1. a-Si3N4 with NH2 and NH (reconstructed) + 3.4 HCl nm⁻², recoil ejection of SiCl(NH2) from the surface, center-of-mass impulse on SiCl(NH2) along the outward normal, with its Si atom 1.89 Å below the highest atom and 2 Si-N bonds to the substrate, cell area 1.16 nm², T = 0 K: r²SCAN molecular dynamics (remark: not checked against measurements; a learned potential made the glass) kinetic energy left in the outward centre-of-mass motion of SiCl(NH2) once free of the surface, estimated for a recoil of 17.62 eV 3.00 eV, kinetic energy left in the outward centre-of-mass motion of SiCl(NH2) once free of the surface, estimated for a recoil of 18.24 eV 4.44 eV